Relaxed structures from a DFT study of interstitial Cu at the Ga core of the perfect 60° dislocation in GaAs (F-43m)

They can include metastable forms and reference structures, such as a clean host or a free molecule. Learned potentials proposed many of the starting structures, and made any amorphous part.

The defect in the dipole's cell (As288CuGa288, net moment 1 μB), relaxed in r2SCAN:
577
Lattice="18.9511 -19.7375 -0.8986 22.6495 19.7375 0.508 0 0 16.0337" pbc="T T T"
As 24.809 -0.423 -0.243
As 22.999 -3.708 0
Ga 18.331 -2.88 -0.007
Ga 25.294 -2.859 -0.005
Ga 23.177 -6.169 0.136
As 16.097 -3.755 0.083
As 30.373 -3.38 0.139
As 20.649 -16.859 0.211
Ga 23.027 -16.029 0.207
As 23.187 -13.562 0.235
As 25.596 -10.284 0.227
Ga 20.926 -9.453 0.221
As 20.873 -6.992 0.16
As 27.929 -6.94 0.19
Ga 16.267 -6.194 0.222
Ga 30.27 -6.074 0.198
Ga 16.13 -16.03 0.27
As 16.278 -13.577 0.328
Ga 25.55 -12.775 0.251
Ga 18.582 -12.739 0.266
As 18.623 -10.284 0.266
Ga 27.939 -9.461 0.259
Ga 14.07 -9.479 0.387
As 14.012 -7.057 0.391
Ga 11.645 -3.019 0.418
As 11.138 -0.645 0.385
As 11.786 -10.286 0.514
Ga 32.924 -2.717 0.518
Ga 9.476 -6.37 0.623
As 7.163 -7.049 0.729
As 9.472 -3.988 0.747
As 40.437 -0.432 0.667
As 33.528 -0.3 0.739
Ga 35.936 0.454 0.694
As 36.469 2.876 0.84
Ga 5.173 -2.857 0.879
Ga 32.139 3.977 1.01
Ga 34.446 7.046 0.963
As 5.712 -0.441 1.076
Ga 8.136 0.326 1.069
Ga 1.206 0.443 1.05
As 8.823 2.739 1.139
As 29.901 3.125 1.15
As 32.133 6.365 1.064
Ga 27.562 7.079 1.245
Ga 29.815 10.282 1.167
Ga 11.356 3.44 1.266
As 11.314 5.994 1.251
Ga 13.652 6.907 1.33
As 13.664 9.433 1.272
As 27.523 9.498 1.262
Ga 25.335 13.591 1.345
Ga 25.44 3.753 1.407
As 18.405 6.151 1.41
As 25.311 6.196 1.353
Ga 20.71 6.983 1.405
As 20.671 9.445 1.381
Ga 16.01 10.269 1.357
Ga 22.975 10.285 1.355
As 23.031 12.74 1.385
As 16.079 12.759 1.362
Ga 18.44 13.562 1.404
As 25.507 16.042 1.424
As 14.444 -0.546 1.542
As 16.251 2.832 1.463
As 23.206 2.866 1.499
Ga 18.552 3.685 1.49
As 18.636 16.025 1.467
Ga 21.009 16.869 1.473
As 21.356 -0.438 1.741
Ga 16.672 0.384 1.665
Ga 23.608 0.427 1.721
As 28.259 -0.291 1.753
As 19.513 -3.717 2.019
As 26.589 -3.645 2.038
Ga 21.784 -2.878 1.976
Ga 14.931 -2.93 2.07
Ga 28.896 -2.672 2.083
Ga 30.286 0.915 2.053
Ga 19.543 -16.02 2.224
Ga 22.041 -12.734 2.241
As 22.093 -10.268 2.227
Ga 24.422 -9.453 2.223
As 17.42 -7.014 2.226
As 24.393 -6.975 2.156
Ga 19.696 -6.171 2.156
Ga 26.718 -6.125 2.181
Cu 30.605 -4.678 2.212
As 17.207 -16.877 2.261
As 19.712 -13.562 2.263
Ga 15.183 -12.727 2.347
As 29.089 -10.341 2.294
Ga 17.483 -9.459 2.276
As 31.525 -6.95 2.33
As 15.2 -10.294 2.376
Ga 12.871 -6.264 2.413
As 12.749 -3.852 2.401
Ga 10.64 -9.52 2.541
Ga 33.899 -6.118 2.471
As 34.046 -3.633 2.528
As 10.615 -7.123 2.6
Ga 36.484 -2.855 2.585
As 36.991 -0.424 2.688
Ga 39.368 0.427 2.682
Ga 6.076 -6.207 2.757
Ga 8.462 -3.097 2.793
Ga 32.582 0.733 2.784
As 6.16 -3.777 2.858
Ga 35.466 3.792 2.865
As 35.541 6.214 2.946
As 2.276 -0.414 3.049
As 33.173 3.091 2.983
As 9.049 -0.73 3.095
Ga 4.652 0.434 3.079
As 5.205 2.86 3.108
Ga 7.651 3.61 3.138
Ga 30.996 7.119 3.092
As 30.965 9.52 3.149
Ga 28.761 3.912 3.172
As 7.752 6.101 3.162
As 28.716 6.318 3.233
Ga 10.131 6.864 3.236
As 12.667 2.701 3.308
Ga 12.467 10.21 3.271
Ga 26.394 10.309 3.283
As 26.427 12.743 3.332
Ga 13.145 0.23 3.425
As 26.592 2.93 3.417
Ga 14.986 3.63 3.425
As 14.879 6.117 3.36
As 21.881 6.162 3.414
Ga 17.206 6.962 3.401
Ga 24.159 7.012 3.363
As 17.184 9.44 3.367
As 24.113 9.46 3.352
Ga 19.514 10.265 3.386
As 19.58 12.73 3.406
Ga 21.909 13.569 3.4
Ga 24.44 16.891 3.445
As 19.763 2.859 3.518
Ga 22.036 3.706 3.49
As 22.106 16.026 3.467
As 17.895 -0.446 3.716
Ga 20.153 0.412 3.706
Ga 27.027 0.517 3.723
As 24.812 -0.425 3.768
As 23.006 -3.708 4.008
Ga 18.332 -2.88 4.002
Ga 25.304 -2.861 4
Ga 23.179 -6.17 4.144
As 16.098 -3.755 4.092
As 20.649 -16.859 4.22
Ga 23.027 -16.028 4.217
As 23.188 -13.561 4.245
As 25.599 -10.282 4.239
Ga 20.927 -9.452 4.229
As 20.874 -6.992 4.167
As 27.949 -6.933 4.217
Ga 16.267 -6.195 4.23
As 30.389 -3.363 4.226
Ga 16.131 -16.028 4.279
As 16.279 -13.576 4.337
Ga 25.55 -12.774 4.262
Ga 18.583 -12.738 4.275
As 18.624 -10.284 4.275
Ga 27.942 -9.455 4.289
Ga 14.069 -9.48 4.396
As 14.012 -7.058 4.399
Ga 30.298 -6.061 4.363
Ga 11.644 -3.019 4.426
As 11.137 -0.644 4.395
As 11.785 -10.288 4.522
Ga 32.937 -2.71 4.537
Ga 9.475 -6.37 4.632
As 7.163 -7.049 4.737
As 40.439 -0.432 4.678
As 33.532 -0.293 4.749
Ga 35.938 0.459 4.703
As 9.471 -3.989 4.755
As 36.471 2.879 4.849
Ga 5.173 -2.857 4.888
Ga 32.135 3.971 5.019
Ga 34.444 7.044 4.972
As 5.712 -0.441 5.085
Ga 8.136 0.326 5.078
Ga 1.207 0.444 5.06
As 8.822 2.739 5.147
As 32.13 6.36 5.072
As 29.899 3.11 5.157
Ga 29.815 10.282 5.176
Ga 11.355 3.439 5.276
As 11.314 5.992 5.262
Ga 13.652 6.904 5.346
Ga 27.561 7.08 5.255
As 13.665 9.429 5.302
As 27.522 9.499 5.271
Ga 25.441 3.751 5.418
As 18.405 6.151 5.419
As 25.311 6.195 5.363
Ga 20.71 6.983 5.414
As 20.671 9.445 5.39
Ga 16.012 10.267 5.364
Ga 22.975 10.285 5.364
As 23.031 12.741 5.395
As 16.085 12.756 5.381
Ga 18.444 13.561 5.417
Ga 25.335 13.591 5.354
As 25.507 16.042 5.433
As 16.25 2.832 5.471
As 23.208 2.864 5.509
Ga 18.551 3.685 5.499
As 18.642 16.024 5.482
Ga 21.013 16.869 5.485
As 14.443 -0.546 5.55
Ga 16.671 0.384 5.673
Ga 23.611 0.425 5.733
As 21.357 -0.439 5.751
As 28.27 -0.352 5.765
As 19.516 -3.716 6.027
As 26.578 -3.666 6.049
Ga 21.789 -2.879 5.985
Ga 14.929 -2.93 6.078
Ga 30.276 0.894 6.054
Ga 19.542 -16.021 6.233
As 22.09 -10.27 6.236
Ga 24.418 -9.458 6.234
As 17.42 -7.014 6.234
As 24.382 -6.982 6.165
Ga 19.697 -6.17 6.164
Ga 26.705 -6.143 6.197
Ga 28.903 -2.766 6.16
As 17.206 -16.878 6.27
As 19.711 -13.563 6.272
Ga 22.04 -12.736 6.25
As 29.117 -10.325 6.306
Ga 17.483 -9.459 6.284
Ga 15.182 -12.728 6.356
As 15.199 -10.294 6.384
As 31.505 -6.9 6.36
Ga 12.87 -6.265 6.421
As 12.748 -3.853 6.409
Ga 10.639 -9.521 6.549
Ga 33.882 -6.112 6.477
As 34.048 -3.632 6.54
As 10.614 -7.123 6.608
Ga 36.479 -2.855 6.594
As 36.987 -0.425 6.697
Ga 39.366 0.426 6.691
Ga 6.076 -6.207 6.766
Ga 8.462 -3.097 6.802
Ga 32.574 0.733 6.793
As 6.16 -3.777 6.867
Ga 35.464 3.791 6.874
As 33.171 3.089 6.992
As 35.54 6.213 6.954
As 9.049 -0.73 7.105
As 2.278 -0.413 7.059
Ga 4.655 0.436 7.088
As 5.207 2.863 7.117
Ga 7.654 3.615 7.147
Ga 30.995 7.117 7.1
Ga 28.762 3.907 7.178
As 7.759 6.108 7.171
As 28.716 6.314 7.24
Ga 10.138 6.88 7.246
As 30.965 9.518 7.157
As 12.668 2.701 7.318
Ga 12.488 10.303 7.283
Ga 26.394 10.309 7.292
As 26.428 12.744 7.341
Ga 13.145 0.231 7.434
As 26.596 2.918 7.424
Ga 14.987 3.629 7.435
As 14.881 6.115 7.372
As 21.881 6.162 7.422
Ga 17.206 6.963 7.411
Ga 24.158 7.014 7.37
As 17.182 9.441 7.378
As 24.112 9.462 7.359
Ga 19.512 10.264 7.395
As 19.581 12.73 7.418
Ga 21.909 13.568 7.41
As 19.762 2.859 7.526
Ga 22.035 3.706 7.497
As 22.108 16.025 7.478
Ga 24.441 16.892 7.455
As 17.893 -0.446 7.723
Ga 20.151 0.412 7.714
Ga 27.042 0.502 7.724
As 24.819 -0.429 7.777
As 23.007 -3.708 8.019
Ga 18.33 -2.88 8.008
Ga 25.309 -2.866 8.019
As 16.096 -3.755 8.099
As 20.65 -16.858 8.229
Ga 23.029 -16.027 8.225
As 25.605 -10.278 8.246
Ga 20.925 -9.453 8.238
As 20.871 -6.992 8.176
As 27.957 -6.923 8.221
Ga 16.266 -6.195 8.238
Ga 23.175 -6.171 8.153
As 30.344 -3.434 8.202
Ga 16.127 -16.032 8.287
As 16.277 -13.578 8.345
As 23.19 -13.56 8.253
Ga 25.553 -12.769 8.27
Ga 18.581 -12.74 8.284
As 18.623 -10.285 8.283
Ga 27.949 -9.443 8.29
Ga 30.294 -5.984 8.31
Ga 14.069 -9.48 8.404
As 14.011 -7.058 8.407
Ga 11.644 -3.02 8.434
As 11.138 -0.645 8.403
As 11.785 -10.288 8.53
Ga 32.892 -2.728 8.528
Ga 9.476 -6.371 8.64
As 7.163 -7.049 8.745
As 40.438 -0.432 8.686
Ga 35.925 0.451 8.711
As 9.471 -3.989 8.764
As 33.514 -0.309 8.755
Ga 5.174 -2.856 8.897
As 36.466 2.873 8.857
Ga 32.136 3.973 9.029
Ga 34.444 7.044 8.98
As 5.713 -0.441 9.093
Ga 8.137 0.328 9.087
Ga 1.207 0.444 9.069
As 32.131 6.361 9.081
As 8.824 2.74 9.156
As 29.9 3.115 9.166
Ga 29.815 10.281 9.184
Ga 11.356 3.443 9.284
As 11.316 5.996 9.27
Ga 27.561 7.078 9.262
As 13.662 9.438 9.303
As 27.522 9.498 9.279
Ga 25.44 3.752 9.419
As 18.405 6.152 9.428
As 25.311 6.195 9.367
Ga 13.651 6.915 9.351
Ga 20.71 6.983 9.422
As 20.671 9.444 9.399
Ga 16.005 10.271 9.374
Ga 22.974 10.285 9.372
As 23.032 12.741 9.404
As 16.074 12.76 9.386
Ga 18.434 13.561 9.425
Ga 25.336 13.591 9.363
As 25.509 16.042 9.443
As 16.252 2.831 9.48
As 23.207 2.864 9.515
Ga 18.552 3.686 9.507
As 18.637 16.024 9.49
Ga 21.009 16.869 9.493
As 14.443 -0.546 9.559
Ga 16.671 0.384 9.682
Ga 23.61 0.425 9.736
As 21.356 -0.438 9.756
As 28.269 -0.348 9.782
As 19.51 -3.717 10.034
Ga 21.781 -2.879 9.989
As 26.597 -3.653 10.064
Ga 14.93 -2.931 10.086
Ga 28.94 -2.757 10.13
Ga 30.271 0.902 10.072
Ga 19.541 -16.022 10.241
As 22.091 -10.269 10.244
Ga 24.42 -9.454 10.239
As 17.418 -7.015 10.243
As 24.385 -6.978 10.173
Ga 19.694 -6.171 10.171
Ga 26.708 -6.132 10.195
As 17.205 -16.88 10.278
As 19.711 -13.563 10.28
Ga 22.04 -12.735 10.258
As 29.119 -10.321 10.31
Ga 17.482 -9.46 10.292
As 31.479 -6.887 10.333
Ga 15.181 -12.729 10.364
As 15.198 -10.295 10.393
Ga 12.871 -6.265 10.43
As 12.749 -3.853 10.417
Ga 33.857 -6.116 10.481
As 34.023 -3.634 10.538
Ga 10.64 -9.521 10.558
As 10.615 -7.123 10.617
Ga 36.462 -2.857 10.598
As 36.981 -0.428 10.704
Ga 39.362 0.425 10.698
Ga 6.077 -6.207 10.774
Ga 8.463 -3.096 10.81
Ga 32.571 0.73 10.8
As 6.161 -3.777 10.875
Ga 35.463 3.79 10.881
As 33.171 3.086 11
As 35.54 6.212 10.963
As 9.05 -0.73 11.113
As 2.278 -0.413 11.066
Ga 4.655 0.436 11.096
As 5.208 2.863 11.125
Ga 30.996 7.118 11.109
Ga 7.655 3.617 11.155
Ga 28.761 3.909 11.186
As 7.76 6.109 11.179
As 28.717 6.316 11.249
As 30.965 9.519 11.166
As 12.668 2.702 11.325
Ga 10.138 6.885 11.252
Ga 12.486 10.318 11.282
Ga 26.395 10.308 11.299
As 26.429 12.743 11.349
Ga 13.145 0.231 11.442
As 26.59 2.931 11.428
Ga 14.987 3.631 11.442
As 14.88 6.117 11.376
As 21.881 6.162 11.43
Ga 17.206 6.965 11.419
Ga 24.159 7.013 11.377
As 17.182 9.443 11.385
As 24.113 9.461 11.367
Ga 19.511 10.265 11.403
As 19.579 12.73 11.424
Ga 21.907 13.568 11.418
As 19.763 2.859 11.534
Ga 22.036 3.706 11.505
As 22.107 16.025 11.485
Ga 24.441 16.892 11.462
As 17.894 -0.447 11.732
Ga 20.152 0.413 11.721
Ga 27.028 0.52 11.725
As 24.812 -0.425 11.782
As 22.997 -3.709 12.021
Ga 18.33 -2.88 12.017
Ga 25.294 -2.863 12.01
As 16.097 -3.755 12.108
As 20.65 -16.859 12.237
Ga 23.028 -16.027 12.233
Ga 20.924 -9.454 12.245
As 20.868 -6.993 12.184
As 27.954 -6.922 12.222
Ga 16.267 -6.195 12.247
Ga 23.171 -6.171 12.157
As 30.335 -3.429 12.205
Ga 16.127 -16.032 12.295
As 23.19 -13.56 12.261
Ga 25.553 -12.77 12.276
Ga 18.58 -12.74 12.291
As 18.622 -10.285 12.291
As 25.604 -10.278 12.253
Ga 27.948 -9.443 12.291
Ga 30.289 -5.979 12.292
As 16.277 -13.579 12.353
Ga 14.069 -9.48 12.413
As 14.012 -7.058 12.416
Ga 11.645 -3.019 12.443
As 11.139 -0.645 12.411
As 11.785 -10.289 12.539
Ga 32.885 -2.727 12.535
Ga 9.476 -6.37 12.648
As 40.437 -0.433 12.692
Ga 35.924 0.45 12.719
As 7.164 -7.049 12.754
As 9.472 -3.988 12.772
As 33.512 -0.309 12.763
Ga 5.174 -2.857 12.905
As 36.465 2.872 12.865
Ga 32.135 3.971 13.035
Ga 34.444 7.044 12.989
As 5.713 -0.441 13.101
Ga 8.136 0.328 13.095
Ga 1.206 0.444 13.076
As 32.131 6.359 13.089
As 8.824 2.74 13.164
As 29.9 3.11 13.174
Ga 29.815 10.282 13.193
Ga 11.357 3.443 13.291
As 11.316 5.997 13.276
Ga 27.562 7.08 13.27
As 13.661 9.439 13.302
As 27.523 9.499 13.287
Ga 25.438 3.757 13.427
As 18.405 6.152 13.435
As 25.31 6.198 13.377
Ga 13.651 6.916 13.356
Ga 20.71 6.983 13.43
As 20.671 9.444 13.406
Ga 16.005 10.272 13.381
Ga 22.975 10.284 13.38
As 23.032 12.74 13.411
As 16.07 12.761 13.387
Ga 18.432 13.561 13.429
Ga 25.336 13.591 13.37
As 16.252 2.832 13.487
As 23.206 2.866 13.524
Ga 18.552 3.686 13.515
As 18.633 16.024 13.492
As 25.509 16.042 13.45
Ga 21.007 16.868 13.498
As 14.444 -0.546 13.567
Ga 16.672 0.384 13.69
Ga 23.607 0.426 13.743
As 21.354 -0.438 13.765
As 28.254 -0.329 13.775
As 19.512 -3.717 14.043
Ga 21.783 -2.878 13.998
As 26.557 -3.663 14.062
Ga 14.931 -2.93 14.095
Ga 28.867 -2.745 14.077
Ga 30.272 0.895 14.079
Ga 19.541 -16.022 14.249
Ga 24.416 -9.458 14.245
As 24.376 -6.982 14.179
Ga 19.696 -6.171 14.181
Ga 26.696 -6.141 14.188
As 17.205 -16.879 14.286
As 19.71 -13.564 14.288
Ga 22.038 -12.737 14.265
As 22.088 -10.271 14.252
As 29.117 -10.326 14.313
Ga 17.483 -9.46 14.301
As 17.42 -7.014 14.252
As 31.503 -6.896 14.307
Ga 15.182 -12.729 14.372
As 15.199 -10.295 14.401
Ga 12.871 -6.265 14.438
As 12.749 -3.852 14.426
Ga 33.879 -6.109 14.491
As 34.032 -3.629 14.543
Ga 10.64 -9.52 14.566
As 10.615 -7.123 14.625
Ga 36.47 -2.856 14.604
As 36.985 -0.427 14.711
Ga 39.364 0.425 14.705
Ga 6.077 -6.207 14.783
Ga 8.463 -3.097 14.819
Ga 32.572 0.73 14.81
As 6.161 -3.776 14.884
Ga 35.463 3.789 14.89
As 33.17 3.087 15.009
As 35.54 6.212 14.971
As 9.05 -0.73 15.121
As 2.277 -0.414 15.074
Ga 4.654 0.435 15.104
As 5.207 2.863 15.133
Ga 30.996 7.119 15.116
Ga 7.654 3.615 15.163
Ga 28.763 3.911 15.192
As 7.759 6.108 15.186
As 30.965 9.52 15.174
As 12.668 2.701 15.333
As 28.717 6.317 15.257
Ga 10.138 6.88 15.259
Ga 12.486 10.304 15.284
Ga 26.395 10.309 15.308
Ga 13.146 0.231 15.45
As 26.59 2.936 15.436
Ga 14.988 3.63 15.449
As 14.88 6.116 15.382
As 21.881 6.162 15.439
Ga 17.206 6.964 15.427
Ga 24.159 7.013 15.387
As 17.181 9.442 15.392
As 24.113 9.461 15.376
Ga 19.511 10.265 15.411
As 19.579 12.73 15.429
As 26.428 12.743 15.358
Ga 21.907 13.568 15.425
As 19.763 2.859 15.543
Ga 22.035 3.707 15.514
As 22.105 16.025 15.491
Ga 24.44 16.892 15.469
As 17.895 -0.446 15.741
Ga 20.152 0.413 15.731
Ga 27.02 0.527 15.726
